Simulation summary

Task: estimate the SOGGA result for BaZrPd2Sb2 (10-10) (P-3m1, No. 164) (11.8 Å film) (remark: doubtful: it includes the strain energy of another functional's geometry).
Answer: surface energy 1.19 J/m²

Q: What does EAM (force field) give for the (100) surface of TiMoCu (P4/nmm) (7.8 Å film)?
A: The surface energy is 1.95 J/m².

Q: What does r2SCAN give for Rb2NiSb2 (100) (Cmcm, No. 63) (7.3 Å film)?
A: The surface energy is 0.19 J/m².

Q: What does r2SCAN give for AgCdInSe3 (010) (Cm, No. 8) (10.7 Å film)?
A: The surface energy is 0.33 J/m².

Task: estimate the HISS result for Cd3SeTe2 (010) (Cc, No. 9) (6.7 Å film) (remark: doubtful: it includes the strain energy of another functional's geometry).
Answer: surface energy 0.33 J/m²

Task: estimate the PET-OMat-S (machine-learned potential) result for Heusler NbCo2Al (110) (Fm-3m, No. 225) (6.3 Å film).
Answer: surface energy 2.04 J/m²

Q: What does PBEsol give for the (100) surface of Pb3Sn2S4Se (I4mm) (4.2 Å film)?
A: The surface energy is 0.24 J/m².

Q: What does optB88-vdW give for V3C (110) (Cmcm, No. 63) (8.4 Å film) (remark: doubtful: it includes the strain energy of another functional's geometry)?
A: The surface energy is 3.55 J/m².

Q: What does SG4 give for Cs2CaClI3 (010) (Immm, No. 71) (6.0 Å film) (remark: doubtful: it includes the strain energy of another functional's geometry)?
A: The surface energy is 0.09 J/m².

Q: What does PBEsol give for ordered W0.75Mo0.25 (100) (P4/nmm, No. 129) (4.7 Å film)?
A: The surface energy is 4.21 J/m².

Task: estimate the r2SCAN result for the (100) surface of Hf2MoSi2 (P4/mbm) (9.9 Å film).
Answer: surface energy 2.71 J/m²

Q: What does PET-OMat-S (machine-learned potential) give for Ru4FeIr4 (100) (I4/mmm, No. 139) (8.0 Å film)?
A: The surface energy is 2.87 J/m².

Task: estimate the BLYP result for ordered CdS0.75Te0.25 (010) (Cm, No. 8) (10.6 Å film) (remark: doubtful: it includes the strain energy of another functional's geometry).
Answer: surface energy 0.17 J/m²

Task: estimate the r²SCAN+SOC result for the (10-10) surface of SrAgIn (P-62m) (20.2 Å film) (remark: doubtful: it includes the strain energy of another functional's geometry).
Answer: surface energy 0.72 J/m²

Task: estimate the r2SCAN result for PdGeBi (100) (C2/m, No. 12) (17.5 Å film).
Answer: surface energy 0.51 J/m²

Task: estimate the r2SCAN result for the (11-20) surface of V6Mo (R-3) (5.6 Å film).
Answer: surface energy 3.16 J/m²

Task: estimate the r2SCAN result for Pt4AuSn (001) (P21/m, No. 11) (6.9 Å film).
Answer: surface energy 1.09 J/m²

Q: What does PET-OMat-S (machine-learned potential) give for the (11-20) surface of La2Sc3 (R-3m) (5.1 Å film)?
A: The surface energy is 0.94 J/m².

Q: What does HSE06 give for the (100) surface of YCo4Sn6 (I-42m) (9.9 Å film) (remark: doubtful: it includes the strain energy of another functional's geometry)?
A: The surface energy is 0.59 J/m².

Q: What does HISS give for the (001) surface of Au8CuIn2 (Immm) (17.7 Å film) (remark: doubtful: it includes the strain energy of another functional's geometry)?
A: The surface energy is 0.87 J/m².

Task: estimate the r²SCAN+SOC result for Sc5Ru4Rh (110) (P4/mmm, No. 123) (4.5 Å film) (remark: doubtful: it includes the strain energy of another functional's geometry).
Answer: surface energy 1.92 J/m²

Q: What does PET-OMat-S (machine-learned potential) give for NiTi (010) (Pnma, No. 62) (4.1 Å film)?
A: The surface energy is 2.06 J/m².

Task: estimate the PET-MAD-S 1.6 (machine-learned potential) result for MgY3Ir2RhZn2 (010) (Amm2, No. 38) (18.5 Å film).
Answer: surface energy 1.55 J/m²

Task: estimate the PET-OMAD-S (machine-learned potential) result for VGa2Al8 (001) (P-1, No. 2) (13.9 Å film).
Answer: surface energy 0.88 J/m²